According to DFT-r2SCAN, Ni₅Ga₂Ge (I4/mmm) has a real part of the relative permittivity at 633 nm of -9.7 and an imaginary part of the dielectric function at 633 nm of 17. At the DFT-r2SCAN level, titanium (Ti) (Cmcm) shows a real part of the relative permittivity at 633 nm of -0.38 and an imaginary part of the dielectric function at 633 nm of 28. At the DFT-r2SCAN level, SrIr4Si3 (P4/mmm) shows a real part of the relative permittivity at 633 nm of 4.5 and an imaginary part of the dielectric function at 633 nm of 12. At the DFT-r2SCAN level, Y₂Au₃Al₄Si (P-4m2) shows a real part of the relative permittivity at 633 nm of 0.93 and an imaginary part of the dielectric function at 633 nm of 18.